Calculated properties

vanadium tetraphosphide (VP4) in C2/c by PBEsol+DMFT => max. long-lived d moment (PM state) 0.611 μB, maximum equal-time d-shell moment 1.965 μB, mass enhancement factor 1.617
Pd2CuSn in P4/mmm, Pb substituting for Sn, 1 in 8 by r²SCAN+SOC => electronic DOS in a window of about ±0.4 eV centered on the Fermi energy 0.400 states/eV per atom
L12 Fe3Ga in Pm-3m, Bi substituting for Ga, 1 in 8 by HSE => electronic DOS in a window of about ±0.4 eV centered on the Fermi energy 0.418 states/eV per atom, degree of spin polarisation around EF -36.73 %, total magnetic moment per cell 68.35 μB, maximum atom-resolved spin moment 3.069 μB
Ga6Al9As2P10Sb3 in C2, two dopants in close proximity by LDA (remark: doubtful: it includes the strain energy of another functional's geometry) => pair interaction energy (negative = attractive) 0.040 eV
cerium disilicide (CeSi2) in I41/amd, point defect Ge_Si, 1/20 substitution by r²SCAN => ΔE_sub 0.16 eV
Fe7Ir (100) in I4/mmm, thickness t = 6.0 Å by r²SCAN+rVV10 (remark: doubtful: it includes the strain energy of another functional's geometry) => E_surf 2.86 J/m2
Ca2PtAu in Amm2, Ni substituting for Pt, 1 in 6 by r²SCAN => length of lattice vector a 4.428 Å, cell length b 4.003 Å, cell length c 10.78 Å, average bond length at the dopant site (9 nearest neighbors) 2.981 Å, change in average atomic volume -0.082 %
BaSr2Au6 in P6/mmm, (10-10) surface, 21.4 Å film by GGA-PBEsol => E_vac − EF 3.64 eV
Ti4NiAgAl6 in Imm2, point defect O_i^0, 24 atoms per supercell, pure elements as reference by optB86b-vdW (remark: doubtful: it includes the strain energy of another functional's geometry) => energy of formation -3.02 eV
IrNi4, thin (100)-oriented layer, roughly 8 Å in thickness, corresponding to a {310} face of the cubic parent by GGA-PBEsol => electronic DOS in a window of about ±0.2 eV centered on the Fermi energy 1.681 states/eV per atom, degree of spin polarisation around EF -24.46 %, maximum atom-resolved spin moment 0.708 μB
GeSiN2O in Cc by HSE => smallest interatomic separation 1.620 Å
Ta2Co in I4/mcm, Au substituting for Co, 1 in 8 by HSE => electronic DOS in a window of about ±0.4 eV centered on the Fermi energy 0.631 states/eV per atom
W7Mo5 in Cmmm, point defect Re_W (site 2 of 3), 1/14 substitution by PET-OMAD-S (machine-learned potential) => ΔE_sub 0.07 eV
Au2C3S3 in P-1 by PET-OMAD-S (machine-learned potential) => E_form 0.13 eV atom⁻¹
Fe3GaAl in R-3m by SevenNet-0 (machine-learned potential) => E_form -0.23 eV atom⁻¹
Ta2W3C5 in Amm2, point defect V_Ta^0, supercell of 30 atoms by r²SCAN => mean outward relaxation of the nearest neighbours around the defect 0.136 Å, maximum host-atom displacement Δr_max 0.171 Å
As5Te7I in P1, Se substituting for As (site 1 of 5), 1 in 10 by r²SCAN+D3(BJ) => ΔE_sub 0.62 eV
BeCdGe2As4 in I-4 by SG4 => theoretical maximum gap around the Fermi energy 0.331 eV, theoretical highest occupied to lowest unoccupied eigenvalue gap 0.331 eV
ZrTa2Fe3 in P4/mmm by SevenNet-l3i5 (machine-learned potential) => second-order elastic constant C44 15.80 GPa, Poisson's ratio (Voigt–Reuss–Hill average) 0.425, longitudinal wave velocity of the polycrystalline aggregate 4.322 km s⁻¹, polycrystalline shear wave velocity 1.561 km s⁻¹, Debye characteristic temperature from elastic data 214.4 K
dicalcium cuprate (Ca2CuO3) in Immm, point defect Te_Cu, 1/5 substitution by GGA-PBEsol => ΔE_sub 1.22 eV
Y5ZrN6 in C2/m, (010) surface, 10.2 Å film by GGA-PBEsol => E_vac − EF 2.54 eV
Hf2Zr2S3Se5 in Pm, In substituting for Zr (next to 1 S and 5 Se), 1 in 4 by PET-OMat-S+D3(BJ) (machine-learned potential) => ΔE_sub 3.88 eV
Mo3S5Te, two-dimensional structure by GFN1-xTB (tight binding) => theoretical maximum gap around the Fermi energy 1.323 eV, theoretical highest occupied to lowest unoccupied eigenvalue gap 1.323 eV
Ti3InN (100) in C2/m, thickness t = 8.9 Å by WC => E_vac − EF 3.64 eV
V8Au (101) in I4/mmm, thickness t = 5.8 Å by r²SCAN => electronic DOS in a window of about ±0.2 eV centered on the Fermi energy 1.473 states/eV per atom
RuRhCoAl3 (11-20) in P3m1, thickness t = 6.2 Å by r²SCAN+rVV10 => theoretical band gap 0.00 eV
PbClBr in Pnma, (110) surface, 7.8 Å film by r²SCAN+SOC (remark: doubtful: it includes the strain energy of another functional's geometry) => E_surf 0.17 J/m2
Ca3Zn2Si4 in C2/m by r²SCAN+D4 => cell volume per atom 20.7 Å3/atom
MgZn7S4Se4 in P3m1, point defect Li_i^0, supercell of 48 atoms by HSE (remark: doubtful) => total magnetic moment per cell 0.000 μB, maximum atom-resolved spin moment 0.000 μB
In7As5Sb2 in I-4m2, point defect V_In^0 (site 4 of 4), 28 atoms per supercell, pure elements as reference by LDA (remark: doubtful: it includes the strain energy of another functional's geometry) => energy of formation 3.70 eV
KHSe3 in P-1 by GGA-PBEsol => effective mass of electrons 0.29 m_e
Ta3NbV2C3 in Cm, neutral V interstitial, 27-atom cell, from the pure elements by r²SCAN => energy of formation 4.18 eV